CoAuCuIn(110) surface (space group F-43m), t<sub>film</sub> = 4.3 Å
functional: PW91
computed band-gap energy: 0.00 eV

Na<sub>2</sub>ClBr(11-20) surface (space group R-3m), t<sub>film</sub> = 15.9 Å
functional: PBE+D4
VBM depth below vacuum: 6.03 eV